DFT results

Crystal & Space group & System & Functional & Result \\
\hline
VSn3S8 & R-3m & - & DFT (r2SCAN) & density of states within about 0.4 eV of the Fermi level 0.368 states/eV per atom; spin polarisation near the Fermi level 69.09 %; largest spin moment on one atom 1.086 μB \\
MnFePt2 & Pmmm & -0.8% axial strain in the [010] direction & DFT (PBE) & density of states within about 0.4 eV of the Fermi level 0.637 states/eV per atom; largest spin moment on one atom 3.573 μB; energy relative to the unstrained cell 0.577 meV/atom; uniaxial stress, positive in tension -1.375 GPa \\